Computed values

| formula | space group | functional | remark | smallest HSE06 direct gap between the first and second conduction bands near the band edge [eV] |
|---|---|---|---|---|
| ScAlCO | P3m1, trigonal | HSE | or more | 3 |